First-principles data

We ran DFT-r2SCAN on NiAs-type CrSe and found that its highest phonon frequency ω_max is 245 1/cm, its average phonon frequency is 143 1/cm, its θD (from mean phonon frequency) is 274 K, its largest frequency gap in the phonon band structure is 0 1/cm, its zero-point energy correction is 26.5 meV per atom and its constant-volume specific heat (Cv, 298 K) is 0.365 J/g·K. When Li2In2GeS6 [Cc, #9] is calculated with DFT-r2SCAN (remark: signs depend on the cell's orientation), the piezoelectric coefficient d11 is 4.4 pC/N, the piezoelectric coefficient d12 is -2.8 pC/N, the piezoelectric coefficient d13 is -0.7 pC/N, the piezoelectric coefficient d15 is 4.3 pC/N, the piezoelectric coefficient d24 is 8.2 pC/N and the piezoelectric coefficient d26 is -7.1 pC/N.